DFT results

Formula  Case  Theory  Remark  Transition-state energy (relative to the separated reactants) [eV]  Shift of the transition-state energy by the inhibitor (inhibited less uninhibited surface, each at its best site) [eV]
monoclinic HfO2(-111) hydroxylated to 2.3 OH/nm² at terminal sites and 2.3 OH/nm² at bridging sites  reaction O-H* + MoO2Cl2 → O-MoO2Cl* + HCl at a full inhibitor layer of (dimethylamino)trimethylsilane (bound by SiMe3(NMe2) + H* → SiC3H9* + C2H7N; 3.1 per nm²), less one molecule per cell,, in-plane cell area 1.31 nm²  HSE06-D3(BJ)//r²SCAN+rVV10  not checked against measurements; a lower path may exist; the reference layer relaxed to a lower form; the top may be a constrained point on the way into the layer  -0.35  1.65